First-principles data

r2SCAN meta-GGA predicts that AlRuO4 (P21/c) (remark: without scattering by spins) has a r2SCAN phonon thermal conductivity in the a direction at room temperature from Boltzmann transport theory of 24.39 W m⁻¹ K⁻¹, a κL along b at room temperature (r2SCAN, phonon BTE) of 23.36 W m⁻¹ K⁻¹, a lattice thermal conductivity along the c axis at room temperature (BTE, r2SCAN) of 28.90 W m⁻¹ K⁻¹, a mean κ_lat at room temperature with no phonon–isotope scattering (r2SCAN phonon BTE) of 27.07 W m⁻¹ K⁻¹ and a largest principal value of the r2SCAN BTE lattice thermal conductivity tensor at room temperature of 31.68 W m⁻¹ K⁻¹.

r2SCAN meta-GGA predicts that SnVO4 (Cmmm) has a maximum local magnetic moment of 0.82 Bohr magnetons, a net magnetization of 0.18 T and an energy of the lowest non-ferromagnetic order relative to the ferromagnetic state of 2 meV per magnetic atom.

r2SCAN meta-GGA gives Zr2TiC3 (P-3m1) a r2SCAN resistivity of a square wire of width 8 nm at room temperature, including any spin-orbit correction of 49.7 μΩ-cm, a r2SCAN Drude scattering time τ of electrons at room temperature, including any SOC correction of 23.6 fs, a r2SCAN Ziman electron-phonon resistivity at 77 K, SOC-corrected where applicable of 0.87 μΩ-cm, a r2SCAN plasma energy including any spin-orbit correction of 3.45 eV, a temperature coefficient of the phonon-limited resistivity at room temperature (r2SCAN, with any spin-orbit correction) of 0.508 % per K and a maximum-to-minimum directional resistivity ratio of 1.11.

HSEsol gives SrSn3Se4 (Pm) a calculated min. direct gap of 0.88 eV, a calculated band gap in the presence of spin-orbit coupling of 0.75 eV, a ρ_calc of 5.83 g/cm3 and a decomposition energy (negative if stable) of 31 meV/atom.

HSE06, on the structure from r2SCAN, of the electrons alone, at long wavelengths predicts that Ba3Mo2O9 (R-3c) has a HSE06 refractive index of 1.987 and an optical birefringence from the HSE06 hybrid functional of 0.025.

Meep, on r2SCAN with the gap of HSE06 predicts that 10H-SiC (P3m1) has a WGP extinction ratio at 248 nm of 3.2 dB and a wire-grid transmission for the passed polarisation at 248 nm of 88 %.

r2SCAN meta-GGA predicts that the (11-20) surface of Y3CuAl3Si2 (P-62m) has a surface formation energy of 1.3 J/m2.

r2SCAN meta-GGA predicts that beta-Ca3Al2N4 (101) has a surface formation energy of 1.2 J/m2.

HSE06 hybrid DFT gives LiGaTeS (I212121) a calculated band gap of 3.0 eV.

r2SCAN meta-GGA predicts that PbBi2Nb2O9 (I4/mmm) has a calculated band gap of 1.6 eV. As measured, PbBi2Nb2O9 (Aurivillius, Cmc21) has a band gap of 2.88 eV (undoped, single-phase).

r2SCAN meta-GGA predicts that Sr3Rh(CN)3 (P63/m) has a r2SCAN phonon thermal conductivity in the a direction at room temperature from Boltzmann transport theory of 1.46 W m⁻¹ K⁻¹, a κL along b at room temperature (r2SCAN, phonon BTE) of 1.46 W m⁻¹ K⁻¹, a lattice thermal conductivity along the c axis at room temperature (BTE, r2SCAN) of 2.49 W m⁻¹ K⁻¹, a phonon mean-free-path at a normalised accumulated thermal conductivity of 0.5 at room temperature (Peierls–Boltzmann equation, r²SCAN) of 26.5 nm, a mean κ_lat at room temperature with no phonon–isotope scattering (r2SCAN phonon BTE) of 1.81 W m⁻¹ K⁻¹ and a four-phonon contribution to the total scattering rate of heat-carrying phonons at room temperature (BTE, r2SCAN) of 27.6 %.

r2SCAN meta-GGA gives NbWMo (111) (Fmm2) a surface formation energy of 3.2 J/m2.

HSE06+TS (on r2SCAN+U+rVV10's structures) predicts that Ca2VCl6 (C2/m) (scheme: MBD-FI, parts: layers) has an interlayer binding energy at the HSE06+TS level of 18.9 meV/Å^2.

phonons at Γ and the response to a field (r2SCAN) predicts that Ag2HgSiSe4 (I-42m) has a static dielectric constant εs (AMSET input) of 15.8 and an effective PO phonon energy ħω_PO of 11 meV.

r2SCAN meta-GGA gives Ca4CrN4 (Pnma) a bulk elastic modulus of 69 GPa.

r2SCAN+rVV10 predicts that AgFeCl5 (C2/c) has a magnetic moment of 0.0 Bohr magnetons per atom.

r2SCAN meta-GGA gives TiNi6Cu (P4/mmm) a root-mean-square Fermi speed ⟨v_F²⟩^(1/2) of 2.89 10⁵ m/s, a ħω_p,a of 3.77 eV, a plasma frequency for light polarized along b of 3.77 eV and a plasma energy along the c direction of 4.14 eV.

r2SCAN meta-GGA predicts that ordered Sc2Te0.5S2.5 (C2/m) has a ρ_calc of 3.31 g/cm3, a decomposition energy (negative if stable) of 145 meV/atom and a cohesive energy of 5.24 eV/atom.

PBE0 gives Dy2Pt2O7 (Fd-3m) a ΔEf of -2.1 eV/atom.

strained cells' stresses (r2SCAN+rVV10) gives BiGa2S4 (P4/nnc) (temperature: 600, bands: hse06, carriers: electrons, doping: 19) a longitudinal elastic modulus (AMSET input) of 58 GPa.

r2SCAN+U predicts that CuNiMnO4 (P4122) has a bulk elastic modulus of 183 GPa.

r2SCAN+rVV10 predicts that HfTa2Te6 (C2/m) has a magnetic moment of 0.0 Bohr magnetons per atom.

r2SCAN meta-GGA predicts that CdZnSi2P4 (I-42m) has a magnetic moment of 0.0 Bohr magnetons per atom.

a fit to the RPA's screening (on r2SCAN's bands) predicts that icosahedral boron arsenide (B6As) has a range-separation parameter μ of 1.43 Å⁻¹.

Meep, on r2SCAN gives Rh7Sn3H2 (Cmmm) a WGP extinction ratio at 193 nm of 24.2 dB and a wire-grid transmission for the passed polarisation at 193 nm of 28 %.

r2SCAN+rVV10 predicts that AuI2 (C2/m) has a magnetic moment of 0.0 Bohr magnetons per atom.

r2SCAN+rVV10 gives Ca3SnTe4 (01-15) (R-3m) a surface formation energy of 0.5 J/m2.

DFT (PBEsol) predicts that Nb2RuB2 (P4/mnc) has a volume of 12 Å3/atom.

PBE0 gives KZrF5 (P-1) a low-frequency dielectric constant of 11.

G0W0 with spin-orbit coupling gives Ca2SiSe4 (Pnma) a calculated band gap of 4.4 eV.

r2SCAN meta-GGA gives Ba2HfO4 (I4/mmm) a ρ_calc of 7.34 g/cm3, a decomposition energy (negative if stable) of -10 meV/atom and a cohesive energy of 6.54 eV/atom.

r2SCAN meta-GGA predicts that Laves phase Mg2Cu3Si has a ρ(300 K) for 8 nm × 8 nm wire from r2SCAN of 12.3 μΩ-cm.